Calculations on Ni$_3$FeTe$_4$ (space group P$\bar{4}$3m) with r²SCAN yield a NN Ni–Te separation of 2.49 Å and a NN Fe–Te separation of 2.55 Å.